First-principles data

Compound; Symmetry; Theory; Effective mass of electrons [m₀]
AsCs2Cu; No. 63; optB88-vdW; 0.28